Computed values

DFT (r2SCAN) predicts that MgGa2Al2 (I4/mmm) has a formation energy per atom of 0.0 eV per atom. DFT (PBEsol) predicts that ScTaCo2Bi2 (Pmn2_1) has a polycrystalline shear modulus in the Voigt-Reuss-Hill approximation of 68.93 GPa, an E_Hill of 176.0 GPa, a Poisson's ratio (Voigt–Reuss–Hill average) of 0.277, a speed of sound (longitudinal, polycrystalline) of 4.435 km/s and a transverse acoustic velocity vT in polycrystalline form of 2.465 km/s. rVV10 predicts that Lu substituting for Hf (site 3 of 4) in Hf4SSe3Te4 (Pm) (1 in 8) has a substitutional energy of -0.6 eV. DFT (LDA) gives a neutral tin vacancy in a sheet of Cu2SnCl6 (36-atom supercell) a net spin magnetic moment per cell of 4 μ_B and a max. atomic spin moment ms of 0.336 μ_B. MACE-MPA-0 (machine-learned potential) predicts that Rb6Li2Ag4BiSb3 (Cm) (remark: doubtful: it relaxed to a cell whose proportions differ from the given one's by over 8%) has a formation energy per atom of -0.3 eV per atom. rMS-RPBEl predicts that HfTaNb4N6 (P-6m2) (remark: doubtful: it includes the strain energy of another functional's geometry) has a formation energy per atom of -1.1 eV per atom. PBEsol+DMFT predicts that Na2TlFeO4 (P2/m) has a largest persistent d-electron local moment in the paramagnet of 4.747 μ_B and an instantaneous d-shell moment (maximum over sites) of 4.770 μ_B. rev-vdW-DF2 predicts that a silicon dopant on a tungsten site in WAl12 (Im-3) (sublattice concentration 1/4) has a near-Fermi-level density of states (DOS, window half-width ≈ 0.4 eV) of 0.328 states/eV per atom. MACE-MPA-0+D3(BJ) (machine-learned potential) gives Sn2PtS6 (C2/m) a formation energy per atom of -0.5 eV per atom. DFT (LDA) predicts that a (010) slab of SrZn2F6 (C2/m) (film 8.0 angstroms in thickness) has an ionization energy of 7.5 eV. r2SCAN+rVV10 predicts that a 2D sheet of SnGeSe3 (P-31m) (2-layer) has a cleaving energy of 0.3 J/m2. DFT (PBEsol) predicts that Br substituting for S (site 6 of 7) in a sheet of Hf5S7Se3 (1 in 14) (remark: doubtful) has an E_vac − EF of 5.0 eV. Stillinger-Weber (force field) gives ordered Cd0.2Zn0.8Se0.4Te0.6 (Cm) a lowest q = 0 optical phonon frequency ν_opt (minus sign if imaginary) of 54.25 1/cm. DFT (r2SCAN) predicts that a neutral nickel-on-indium antisite defect in Ni8In2Bi (P4/mmm) (44-atom supercell) has an average displacement of first-nearest-neighbor atoms away from the defect site of -0.110 Å and a maximum atomic displacement in the host lattice of 0.149 Å. PET-OMat-S (machine-learned potential) predicts that a neutral copper-on-tellurium antisite defect in Cu3VSe2Te2 (Cmm2) (32-atom cell, chemical potentials of the pure elements) has a formation energy of 2.8 eV. HISS predicts that calcium zirconate (CaZrO3) (Cmcm) has a calculated lowest direct bandgap of 5.651 eV. vdW-DF2 gives the (11-20) surface of IrRhNi2Al4 (R-3m) (10.4 Å film) (remark: doubtful: it includes the strain energy of another functional's geometry) a surface energy per unit area of 0.9 J/m2. DFT (r2SCAN) gives the (10-10) surface of Rh2In2Sn (P-3m1) (7.7 Å film) an average nearest-neighbour interatomic distance of 2.655 Å, a film thickness measured between the outermost atomic centers of 6.394 Å and a min. internuclear distance of 2.561 Å. HSE06+D3(BJ) gives WMoS2Te2 (Pm) a calculated bandgap energy of 1.0 eV. r2SCAN+rVV10 predicts that a lanthanum dopant on a strontium site in BaSr2O (Fd-3m) (sublattice concentration 1/16) (remark: doubtful: the cells may be in different spin or electronic states, so their differences needn't come from the stated change) has a substitutional energy of -1.2 eV. PBEsol+D3(BJ) predicts that a (11-20) slab of InGaAlAs3 (P3m1) (film 4.1 angstroms in thickness) (remark: doubtful: it includes the strain energy of another functional's geometry) has a surface energy per unit area of 0.8 J/m2. r2SCAN+D3(BJ) gives Sn substituting for Se (site 4 of 4) in NbSe2 (P-6m2) (1 in 24) a substitutional energy of 1.9 eV. hybrid DFT (HSE06) gives a tin dopant on an indium site in AuCuIn (I4mm) (20% Sn doping) a near-Fermi-level density of states (DOS, window half-width ≈ 0.4 eV) of 0.245 states/eV per atom. hybrid DFT (HSE06) predicts that a (10-10) slab of Zr6PdTe2 (P-62m) (film 20.0 angstroms in thickness) has an E_vac − EF of 3.7 eV. DFT (PBEsol) gives a neutral Pd-on-Pt antisite (next to 5 Ge, 2 Pd, 2 Pt and 1 Si) in Pd3Pt5Si2Ge6 (Pm) (32-atom cell, from the pure elements) a formation energy of 0.0 eV. hybrid DFT (HSE06) predicts that MgSc2SnO6 (P-3m1) has a calculated bandgap energy of 1.9 eV. DFT (PBEsol) gives Ag2In2GeO6 (C2/m) a cell volume per atom of 15 Å³ per atom. hybrid DFT (HSE06) gives MgIn2Ru3Co6C3 (C2/m) a calculated bandgap energy of 0.0 eV. PET-MAD-S 1.6 (machine-learned potential) predicts that a (110) slab of ordered In0.5Ga0.5As0.5Sb0.5 (P222_1) (film 4.3 angstroms in thickness) has a surface energy per unit area of 0.4 J/m2. r2SCAN+rVV10 gives a (100) slab of Fe2Ge (I4/mmm) (film 7.6 angstroms in thickness) (remark: doubtful: it includes the strain energy of another functional's geometry) a surface energy per unit area of 2.0 J/m2. DFT (r2SCAN) predicts that a (110) slab of TiW3 (Fm-3m) (film 8.9 angstroms in thickness) has a surface energy per unit area of 3.0 J/m2. r2SCAN+rVV10 gives Pd substituting for Ir (13-fold site) in Ti2Ir6B (P4/mmm) (1 in 24) (remark: doubtful: it includes the strain energy of another functional's geometry) a substitutional energy of 0.4 eV.